Simulation summary

monoclinic HfO2 (P21/c), N on O's site next to Ti on Hf's site, in its lowest form at each charge by hybrid DFT (HSE06) (remark: not checked against measurements) => change in formation energy at a hydrostatic volume change of -1.5% (charge +3, Fermi level at the valence band top) -6 meV, change in formation energy at a hydrostatic volume change of +1.5% (charge +3, Fermi level at the valence band top) -39 meV, change in formation energy at -2% biaxial strain in the (001) plane (charge +3, Fermi level at the valence band top) -244 meV, change in formation energy at +2% biaxial strain in the (001) plane (charge +3, Fermi level at the valence band top) -22 meV, change in formation energy at -1% strain under uniaxial stress along [100] (charge +3, Fermi level at the valence band top) -44 meV, change in formation energy at +1% strain under uniaxial stress along [100] (charge +3, Fermi level at the valence band top) 34 meV
Al (Fm-3m), Ge on Al's site by DFT (PBEsol) (remark: this method missed its lab check) => change in formation energy at a hydrostatic volume change of -1.5% 14 meV, change in formation energy at a hydrostatic volume change of +1.5% -14 meV, change in formation energy at -2% biaxial strain in the (111) plane 20 meV, change in formation energy at +2% biaxial strain in the (111) plane -20 meV, change in formation energy at -1% strain under uniaxial stress along [100] 3 meV, change in formation energy at +1% strain under uniaxial stress along [100] -2 meV
diamond cubic Si (Fd-3m), substitutional In next to substitutional N, in its lowest form at each charge by hybrid DFT (HSE06) => change in formation energy at a hydrostatic volume change of -1.5% (charge 0) -133 meV, change in formation energy at a hydrostatic volume change of +1.5% (charge 0) 124 meV, change in formation energy at -2% biaxial strain in the (001) plane in the most favourable orientation (charge 0) -243 meV, change in formation energy at +2% biaxial strain in the (001) plane in the most favourable orientation (charge 0) 189 meV, change in formation energy at -1% strain under uniaxial stress along [110] in the most favourable orientation (charge 0) -64 meV, change in formation energy at +1% strain under uniaxial stress along [110] in the most favourable orientation (charge 0) 36 meV
4H-SiC (P63mc), Sc on Si's site, in its lowest form at each charge by hybrid DFT (HSE06) (remark: not checked against measurements) => change in formation energy at a hydrostatic volume change of -1.5% (charge -1, Fermi level at the valence band top) 217 meV, change in formation energy at a hydrostatic volume change of +1.5% (charge -1, Fermi level at the valence band top) -213 meV, change in formation energy at -2% biaxial strain in the (001) plane (charge -1, Fermi level at the valence band top) 510 meV, change in formation energy at +2% biaxial strain in the (001) plane (charge -1, Fermi level at the valence band top) -707 meV, change in formation energy at -1% strain under uniaxial stress along [100] in the most favourable orientation (charge -1, Fermi level at the valence band top) 48 meV, change in formation energy at +1% strain under uniaxial stress along [100] in the most favourable orientation (charge -1, Fermi level at the valence band top) -160 meV
bixbyite In2O3, Mn replacing In, in its lowest form at each charge by hybrid DFT (HSE06) (remark: the supercell may bias an open shell's anisotropy; not checked against measurements) => change in formation energy at a hydrostatic volume change of -1.5% (charge +1, Fermi level at the valence band top) -175 meV, change in formation energy at a hydrostatic volume change of +1.5% (charge +1, Fermi level at the valence band top) 165 meV, change in formation energy at -2% biaxial strain in the (001) plane in the most favourable orientation (charge +1, Fermi level at the valence band top) -203 meV, change in formation energy at +2% biaxial strain in the (001) plane in the most favourable orientation (charge +1, Fermi level at the valence band top) 255 meV, change in formation energy at -1% strain under uniaxial stress along [110] in the most favourable orientation (charge +1, Fermi level at the valence band top) -51 meV, change in formation energy at +1% strain under uniaxial stress along [110] in the most favourable orientation (charge +1, Fermi level at the valence band top) 24 meV
beta-Ga2O3 (C2/m), H interstitial next to the H interstitial, in its lowest form at each charge by hybrid DFT (HSE06) (remark: the pair may not be bound; not checked against measurements) => change in formation energy at a hydrostatic volume change of -1.5% (charge +2, Fermi level at the valence band top) 104 meV, change in formation energy at a hydrostatic volume change of +1.5% (charge +2, Fermi level at the valence band top) -108 meV, change in formation energy at -2% biaxial strain in the (001) plane (charge +2, Fermi level at the valence band top) 133 meV, change in formation energy at +2% biaxial strain in the (001) plane (charge +2, Fermi level at the valence band top) 2 meV, change in formation energy at -1% strain under uniaxial stress along [100] (charge +2, Fermi level at the valence band top) 35 meV, change in formation energy at +1% strain under uniaxial stress along [100] (charge +2, Fermi level at the valence band top) -36 meV
monoclinic ZrO2 (P2_1/c), oxygen–zirconium divacancy, in its lowest form at each charge by hybrid DFT (HSE06) (remark: the supercell may bias an open shell's anisotropy; not checked against measurements) => change in formation energy at a hydrostatic volume change of -1.5% (charge -3, Fermi level at the valence band top) 128 meV, change in formation energy at a hydrostatic volume change of +1.5% (charge -3, Fermi level at the valence band top) -82 meV, change in formation energy at -2% biaxial strain in the (001) plane (charge -3, Fermi level at the valence band top) 340 meV, change in formation energy at +2% biaxial strain in the (001) plane (charge -3, Fermi level at the valence band top) -339 meV, change in formation energy at -1% strain under uniaxial stress along [100] (charge -3, Fermi level at the valence band top) 142 meV, change in formation energy at +1% strain under uniaxial stress along [100] (charge -3, Fermi level at the valence band top) -145 meV
monoclinic InGaZnO4 (P2/m), Hf replacing In next to an O interstitial, with its cations ordered, in its lowest form at each charge by hybrid DFT (HSE06) (remark: not checked against measurements) => change in formation energy at a hydrostatic volume change of -1.5% (charge -1, Fermi level at the valence band top) 48 meV, change in formation energy at a hydrostatic volume change of +1.5% (charge -1, Fermi level at the valence band top) -49 meV, change in formation energy at -2% biaxial strain in the (001) plane (charge -1, Fermi level at the valence band top) 335 meV, change in formation energy at +2% biaxial strain in the (001) plane (charge -1, Fermi level at the valence band top) -346 meV, change in formation energy at -1% strain under uniaxial stress along [100] (charge -1, Fermi level at the valence band top) 19 meV, change in formation energy at +1% strain under uniaxial stress along [100] (charge -1, Fermi level at the valence band top) -16 meV
alpha-MoSi2 (I4/mmm), Ge replacing Si by DFT (PBEsol) (remark: not checked against measurements) => change in formation energy at a hydrostatic volume change of -1.5% 48 meV, change in formation energy at a hydrostatic volume change of +1.5% -46 meV, change in formation energy at -2% biaxial strain in the (001) plane 96 meV, change in formation energy at +2% biaxial strain in the (001) plane -86 meV, change in formation energy at -1% strain under uniaxial stress along [100] 17 meV, change in formation energy at +1% strain under uniaxial stress along [100] -16 meV
alpha-Al2O3 (R-3c), C on O's site next to a vacancy of O, in its lowest form at each charge by hybrid DFT (HSE06) (remark: not checked against measurements) => change in formation energy at a hydrostatic volume change of -1.5% (charge 0) 193 meV, change in formation energy at a hydrostatic volume change of +1.5% (charge 0) -201 meV, change in formation energy at -2% biaxial strain in the (001) plane (charge 0) 193 meV, change in formation energy at +2% biaxial strain in the (001) plane (charge 0) -323 meV, change in formation energy at -1% strain under uniaxial stress along [100] in the most favourable orientation (charge 0) -39 meV, change in formation energy at +1% strain under uniaxial stress along [100] in the most favourable orientation (charge 0) -142 meV
L12 Al3Sc (Pm-3m), Re on Al's site by DFT (PBEsol) (remark: not checked against measurements) => change in formation energy at a hydrostatic volume change of -1.5% -10 meV, change in formation energy at a hydrostatic volume change of +1.5% 12 meV, change in formation energy at -2% biaxial strain in the (001) plane in the most favourable orientation -87 meV, change in formation energy at +2% biaxial strain in the (001) plane in the most favourable orientation -4 meV, change in formation energy at -1% strain under uniaxial stress along [100] in the most favourable orientation -17 meV, change in formation energy at +1% strain under uniaxial stress along [100] in the most favourable orientation -16 meV
rock-salt MgO, Cd replacing Mg, in its lowest form at each charge by hybrid DFT (HSE06) (remark: not checked against measurements) => change in formation energy at a hydrostatic volume change of -1.5% (charge 0) 142 meV, change in formation energy at a hydrostatic volume change of +1.5% (charge 0) -136 meV, change in formation energy at -2% biaxial strain in the (001) plane in the most favourable orientation (charge 0) 279 meV, change in formation energy at +2% biaxial strain in the (001) plane in the most favourable orientation (charge 0) -228 meV, change in formation energy at -1% strain under uniaxial stress along [110] in the most favourable orientation (charge 0) 61 meV, change in formation energy at +1% strain under uniaxial stress along [110] in the most favourable orientation (charge 0) -59 meV
wurtzite GaN (P63mc), W on Ga's site, in its lowest form at each charge by hybrid DFT (HSE06) (remark: not checked against measurements) => change in formation energy at a hydrostatic volume change of -1.5% (charge +1, Fermi level at the valence band top) 97 meV, change in formation energy at a hydrostatic volume change of +1.5% (charge +1, Fermi level at the valence band top) -93 meV, change in formation energy at -2% biaxial strain in the (001) plane (charge +1, Fermi level at the valence band top) 327 meV, change in formation energy at +2% biaxial strain in the (001) plane (charge +1, Fermi level at the valence band top) -188 meV, change in formation energy at -1% strain under uniaxial stress along [100] in the most favourable orientation (charge +1, Fermi level at the valence band top) 92 meV, change in formation energy at +1% strain under uniaxial stress along [100] in the most favourable orientation (charge +1, Fermi level at the valence band top) -20 meV
alpha-quartz SiO2 (P3221), interstitial Pt, in its lowest form at each charge by hybrid DFT (HSE06) (remark: not checked against measurements) => change in formation energy at a hydrostatic volume change of -1.5% (charge +2, Fermi level at the valence band top) 33 meV, change in formation energy at a hydrostatic volume change of +1.5% (charge +2, Fermi level at the valence band top) -19 meV, change in formation energy at -2% biaxial strain in the (001) plane (charge +2, Fermi level at the valence band top) 128 meV, change in formation energy at -1% strain under uniaxial stress along [100] in the most favourable orientation (charge +2, Fermi level at the valence band top) 8 meV, change in formation energy at +1% strain under uniaxial stress along [100] in the most favourable orientation (charge +2, Fermi level at the valence band top) -40 meV
α-Ti (P6_3/mmc), substitutional vanadium by DFT (PBEsol) (remark: this method missed its lab check) => change in formation energy at a hydrostatic volume change of -1.5% -42 meV, change in formation energy at a hydrostatic volume change of +1.5% 41 meV, change in formation energy at -2% biaxial strain in the (001) plane -87 meV, change in formation energy at +2% biaxial strain in the (001) plane 63 meV, change in formation energy at -1% strain under uniaxial stress along [100] -18 meV, change in formation energy at +1% strain under uniaxial stress along [100] 4 meV
β-Si3N4 (P6_3/m), Ge replacing N, in its lowest form at each charge by hybrid DFT (HSE06) (remark: not checked against measurements) => change in formation energy at a hydrostatic volume change of -1.5% (charge +3, Fermi level at the valence band top) 76 meV, change in formation energy at a hydrostatic volume change of +1.5% (charge +3, Fermi level at the valence band top) -90 meV, change in formation energy at -2% biaxial strain in the (001) plane (charge +3, Fermi level at the valence band top) 542 meV, change in formation energy at +2% biaxial strain in the (001) plane (charge +3, Fermi level at the valence band top) -645 meV, change in formation energy at -1% strain under uniaxial stress along [100] in the most favourable orientation (charge +3, Fermi level at the valence band top) 31 meV, change in formation energy at +1% strain under uniaxial stress along [100] in the most favourable orientation (charge +3, Fermi level at the valence band top) -132 meV
orthorhombic Si2N2O (Cmc2_1), antisite N on the O sublattice, in its lowest form at each charge by hybrid DFT (HSE06) (remark: the supercell may bias an open shell's anisotropy; not checked against measurements) => change in formation energy at a hydrostatic volume change of -1.5% (charge 0) 39 meV, change in formation energy at a hydrostatic volume change of +1.5% (charge 0) -39 meV, change in formation energy at -2% biaxial strain in the (001) plane (charge 0) 127 meV, change in formation energy at +2% biaxial strain in the (001) plane (charge 0) -130 meV, change in formation energy at -1% strain under uniaxial stress along [100] (charge 0) 29 meV, change in formation energy at +1% strain under uniaxial stress along [100] (charge 0) -31 meV
cubic Sc2O3 (Ia-3), O-site vacancy, in its lowest form at each charge by hybrid DFT (HSE06) (remark: the supercell may bias an open shell's anisotropy; not checked against measurements) => change in formation energy at a hydrostatic volume change of -1.5% (charge +1, Fermi level at the valence band top) 8 meV, change in formation energy at a hydrostatic volume change of +1.5% (charge +1, Fermi level at the valence band top) -14 meV, change in formation energy at -2% biaxial strain in the (001) plane in the most favourable orientation (charge +1, Fermi level at the valence band top) 58 meV, change in formation energy at +2% biaxial strain in the (001) plane in the most favourable orientation (charge +1, Fermi level at the valence band top) 48 meV, change in formation energy at -1% strain under uniaxial stress along [110] in the most favourable orientation (charge +1, Fermi level at the valence band top) -1 meV, change in formation energy at +1% strain under uniaxial stress along [110] in the most favourable orientation (charge +1, Fermi level at the valence band top) -5 meV
NiSi2 (Fm-3m), vanadium (V, which isn't a vacancy) on Ni's site by DFT (PBEsol) (remark: not checked against measurements) => change in formation energy at a hydrostatic volume change of -1.5% 37 meV, change in formation energy at a hydrostatic volume change of +1.5% -36 meV, change in formation energy at -2% biaxial strain in the (001) plane 107 meV, change in formation energy at +2% biaxial strain in the (001) plane 40 meV, change in formation energy at -1% strain under uniaxial stress along [100] 14 meV, change in formation energy at +1% strain under uniaxial stress along [100] 5 meV
wurtzite ZnO (P6_3mc), As replacing O, in its lowest form at each charge by hybrid DFT (HSE06) (remark: not checked against measurements) => change in formation energy at a hydrostatic volume change of -1.5% (charge -1, Fermi level at the valence band top) 224 meV, change in formation energy at a hydrostatic volume change of +1.5% (charge -1, Fermi level at the valence band top) -221 meV, change in formation energy at -2% biaxial strain in the (001) plane (charge -1, Fermi level at the valence band top) 270 meV, change in formation energy at +2% biaxial strain in the (001) plane (charge -1, Fermi level at the valence band top) -315 meV, change in formation energy at -1% strain under uniaxial stress along [100] in the most favourable orientation (charge -1, Fermi level at the valence band top) 22 meV, change in formation energy at +1% strain under uniaxial stress along [100] in the most favourable orientation (charge -1, Fermi level at the valence band top) -60 meV
diamond-cubic Ge (Fd-3m), substitutional P next to the F interstitial, in its lowest form at each charge by hybrid DFT (HSE06) => change in formation energy at a hydrostatic volume change of -1.5% (charge 0) 19 meV, change in formation energy at a hydrostatic volume change of +1.5% (charge 0) -20 meV, change in formation energy at -2% biaxial strain in the (001) plane in the most favourable orientation (charge 0) 30 meV, change in formation energy at +2% biaxial strain in the (001) plane in the most favourable orientation (charge 0) -38 meV, change in formation energy at -1% strain under uniaxial stress along [110] in the most favourable orientation (charge 0) 5 meV, change in formation energy at +1% strain under uniaxial stress along [110] in the most favourable orientation (charge 0) -13 meV
rutile GeO2, W replacing Ge, in its lowest form at each charge by hybrid DFT (HSE06) (remark: the supercell may bias an open shell's anisotropy; not checked against measurements) => change in formation energy at a hydrostatic volume change of -1.5% (charge +1, Fermi level at the valence band top) 134 meV, change in formation energy at a hydrostatic volume change of +1.5% (charge +1, Fermi level at the valence band top) -127 meV, change in formation energy at -2% biaxial strain in the (001) plane (charge +1, Fermi level at the valence band top) 114 meV, change in formation energy at +2% biaxial strain in the (001) plane (charge +1, Fermi level at the valence band top) -82 meV, change in formation energy at -1% strain under uniaxial stress along [100] (charge +1, Fermi level at the valence band top) 7 meV, change in formation energy at +1% strain under uniaxial stress along [100] (charge +1, Fermi level at the valence band top) -20 meV
monoclinic HfZrO4 (Pc), Cr replacing Hf, an ordered alloy, in its lowest form at each charge by hybrid DFT (HSE06) (remark: the supercell may bias an open shell's anisotropy; not checked against measurements) => change in formation energy at a hydrostatic volume change of -1.5% (charge -1, Fermi level at the valence band top) -24 meV, change in formation energy at a hydrostatic volume change of +1.5% (charge -1, Fermi level at the valence band top) 14 meV, change in formation energy at -2% biaxial strain in the (001) plane (charge -1, Fermi level at the valence band top) -117 meV, change in formation energy at +2% biaxial strain in the (001) plane (charge -1, Fermi level at the valence band top) 16 meV, change in formation energy at -1% strain under uniaxial stress along [100] (charge -1, Fermi level at the valence band top) -18 meV, change in formation energy at +1% strain under uniaxial stress along [100] (charge -1, Fermi level at the valence band top) 5 meV
BN (F-43m), O on N's site next to a vacancy of B, in its lowest form at each charge by hybrid DFT (HSE06) (remark: not checked against measurements) => change in formation energy at a hydrostatic volume change of -1.5% (charge -2, Fermi level at the valence band top) 73 meV, change in formation energy at a hydrostatic volume change of +1.5% (charge -2, Fermi level at the valence band top) -85 meV, change in formation energy at -2% biaxial strain in the (001) plane in the most favourable orientation (charge -2, Fermi level at the valence band top) -110 meV, change in formation energy at +2% biaxial strain in the (001) plane in the most favourable orientation (charge -2, Fermi level at the valence band top) -584 meV, change in formation energy at -1% strain under uniaxial stress along [110] in the most favourable orientation (charge -2, Fermi level at the valence band top) -78 meV, change in formation energy at +1% strain under uniaxial stress along [110] in the most favourable orientation (charge -2, Fermi level at the valence band top) -148 meV
cubic Y2O3 (Ia-3), N on O's site next to interstitial H, in its lowest form at each charge by hybrid DFT (HSE06) (remark: not checked against measurements) => change in formation energy at a hydrostatic volume change of -1.5% (charge 0) 51 meV, change in formation energy at a hydrostatic volume change of +1.5% (charge 0) -50 meV, change in formation energy at -2% biaxial strain in the (001) plane in the most favourable orientation (charge 0) 22 meV, change in formation energy at +2% biaxial strain in the (001) plane in the most favourable orientation (charge 0) -97 meV, change in formation energy at -1% strain under uniaxial stress along [110] in the most favourable orientation (charge 0) -7 meV, change in formation energy at +1% strain under uniaxial stress along [110] in the most favourable orientation (charge 0) -41 meV
wurtzite AlN (P63mc), Os on Al's site, in its lowest form at each charge by hybrid DFT (HSE06) (remark: not checked against measurements) => change in formation energy at a hydrostatic volume change of -1.5% (charge 0) 88 meV, change in formation energy at a hydrostatic volume change of +1.5% (charge 0) -85 meV, change in formation energy at -2% biaxial strain in the (001) plane (charge 0) 401 meV, change in formation energy at +2% biaxial strain in the (001) plane (charge 0) -378 meV, change in formation energy at -1% strain under uniaxial stress along [100] in the most favourable orientation (charge 0) 30 meV, change in formation energy at +1% strain under uniaxial stress along [100] in the most favourable orientation (charge 0) -94 meV
zinc-blende GaP (F-43m), gallium–phosphorus divacancy, in its lowest form at each charge by hybrid DFT (HSE06) (remark: not checked against measurements) => change in formation energy at a hydrostatic volume change of -1.5% (charge 0) 0 meV, change in formation energy at a hydrostatic volume change of +1.5% (charge 0) -22 meV, change in formation energy at -2% biaxial strain in the (001) plane in the most favourable orientation (charge 0) -67 meV, change in formation energy at +2% biaxial strain in the (001) plane in the most favourable orientation (charge 0) -92 meV, change in formation energy at -1% strain under uniaxial stress along [110] in the most favourable orientation (charge 0) -21 meV, change in formation energy at +1% strain under uniaxial stress along [110] in the most favourable orientation (charge 0) -31 meV
FeSi-type CoSi, Be replacing Co by DFT (PBEsol) (remark: not checked against measurements) => change in formation energy at a hydrostatic volume change of -1.5% 17 meV, change in formation energy at a hydrostatic volume change of +1.5% -20 meV, change in formation energy at -2% biaxial strain in the (001) plane 15 meV, change in formation energy at +2% biaxial strain in the (001) plane -40 meV, change in formation energy at -1% strain under uniaxial stress along [100] 4 meV, change in formation energy at +1% strain under uniaxial stress along [100] -6 meV